{"compound": "baddeleyite-type hafnium oxide", "system": "W incorporated on the Hf sublattice, charge 0, spin 1, about C1 symmetry, nucleus: O with 1 W at 2.14 Å and 3 Hf at 2.16 to 2.24 Å, 2.14 Å from the atom with the most spin", "method": "r2SCAN on HSE06 geometries", "remark": "in a test radical the isotropic part was over 25% off the all-electron value", "¹⁷O hyperfine coupling (A_xx + A_yy + A_zz)/3 [MHz]": -2.76, "A_dip(¹⁷O) (A∥ = A_iso + 2A_dip) [MHz]": 1.96}
{"compound": "quartz (silica)", "space_group": "P3₂21", "system": "As incorporated on the Si sublattice paired with Mg incorporated on the Si sublattice, charge 0, spin 1/2, about C1 symmetry, nucleus: O with 1 Si at 1.61 Å and 1 Mg at 1.90 Å, with the most spin", "method": "r2SCAN on HSE06 geometries", "remark": "HSE06, which gave the structure, may spread the hole too far; in a test radical the isotropic part was over 25% off the all-electron value", "¹⁷O hyperfine coupling (A_xx + A_yy + A_zz)/3 [MHz]": -59.2, "A_dip(¹⁷O) (A∥ = A_iso + 2A_dip) [MHz]": -81.6}